GaAlO3 in R-3 (R-3 order with 62% unlike pairs) was studied in PET-OMAD-S (machine-learned potential), where its energy relative to the R3c order equals 10.29 meV/atom.
Within PBE+D2, ScAlO3 in R3 (R3 order with 50% unlike pairs) (remark: doubtful: it includes the strain energy of another functional's geometry) is found to have an energy relative to the R3c order of 38.96 meV/atom.